Simulation summary

Task: estimate the G0W0@ωB97X-D3(BJ)//ωB97X-D3(BJ) result for gaseous CuCp(N2) (name: (cyclopentadienyl)(dinitrogen)copper) (remark: not checked against measurements).
Answer: binding energy of occupied level 13, counted from the highest, with levels of like energy grouped 22.0 eV, binding energy of occupied level 14, counted from the highest, with levels of like energy grouped 26.5 eV and binding energy of occupied level 15, counted from the highest, with levels of like energy grouped 35.4 eV